Calculated properties

r²SCAN on HSE06 geometries run on GaN, complex of an interstitial F atom and an Al atom occupying a Ga lattice site, charge 0, spin 1/2, about Cs symmetry, nucleus: Ga with 4 N at 1.94 to 1.95 Å, 1.94 Å from the atom with the most spin, mean of 2 alike (remark: this charge is never the stable one) finished: quadrupole coupling eQVzz/h of ⁶⁹Ga = 18.2 MHz, net spin on the atom (in its Voronoi cell) = -0.007 electrons